Simulation summary

Crystal	Symmetry	Case	Theory	Result
SmCd	Pm-3m	(110) surface, 5.5 Å film	r2SCAN	net spin moment 3.18 μ_B/atom
scandium gallium nitride Sc$_{2}$GaN$_{3}$	I4/mmm	(001) surface plane, 13.2 Å film	LDA	EA 3.70 eV